DFT results

When the substitutional-interstitial Ru-B pair (Ru on the Cu site) in copper (Fm-3m, cubic) (cell with 108 lattice sites, defect–defect distance 4.09 Å, 1 bridging host atom, B 6-fold coordinated to Cu) is calculated with RPBE on rescaled r²SCAN geometries (remark: not checked against measurements; the lone B has another site of nearly the same energy; may not be converged with the k-mesh), the Eb (positive if bound) is 0.044 eV.